Q: What does r²SCAN give for the (10$\bar{1}$1) surface of BaSr$_7$Ga$_4$Nb$_4$O$_{24}$ (space group P3m1, #156) (remark: perhaps lowered by a distortion)?
A: The specific surface energy is 1.27 J/m2.

Task: estimate the r²SCAN result for the (10$\bar{1}$) surface of BaLaN$_4$ (space group C2, #5).
Answer: specific surface energy 0.57 J/m2